DFT results

Ta2O5 (ditantalum pentoxide) [Pmmn, #59] by PBEsol (remark: doubtful) => average nearest-neighbour interatomic distance 1.914 Å, min. NN distance for Ta 1.881 Å
MnFe5Se6 [P-3m1], +2.4% biaxial strain in the (0001) plane, other dimensions held by LDA => average nearest-neighbour interatomic distance 2.417 Å, minimum first-shell distance around Se 2.390 Å, distance from Se to its farthest first-shell neighbor 2.540 Å
SnCd3Se2Te2 [P4mm, #99], uniaxially strained by +1.6% along [110], zero transverse strain by rev-vdW-DF2 => average nearest-neighbour interatomic distance 2.886 Å, minimum first-shell distance around Se 2.824 Å, distance from Se to its farthest first-shell neighbor 3.035 Å
RhPtPb4 [I422, #97], strained +4.5% in shear between [001] and [110] by PBE => average nearest-neighbour interatomic distance 2.947 Å, minimum first-shell distance around Pb 2.933 Å, distance from Pb to its farthest first-shell neighbor 3.789 Å
Mn2Fe2Co10NiPd [I4/mmm, #139], +2% (001) biaxial strain, out-of-plane dimension fixed by PBEsol => average nearest-neighbour interatomic distance 2.481 Å, minimum first-shell distance around Mn 2.465 Å, distance from Mn to its farthest first-shell neighbor 2.543 Å
ZrSiC2 [P63mc, #186], uniaxially strained by -2.25% along [0001], zero transverse strain by r²SCAN => average nearest-neighbour interatomic distance 1.954 Å, minimum first-shell distance around C 1.864 Å, distance from C to its farthest first-shell neighbor 2.104 Å
Rh4Ti3Al [Im-3m], on the lattice of Ni4Ti3Al by PBEsol => average nearest-neighbour interatomic distance 2.554 Å, avg. NN distance at the Rh site (8 neighbors) 2.554 Å
Zr2TaTiSi4 [Pm], +3% uniaxial strain along [100], other dimensions held by PBEsol => average nearest-neighbour interatomic distance 2.549 Å, minimum first-shell distance around Zr 2.705 Å, distance from Zr to its farthest first-shell neighbor 2.947 Å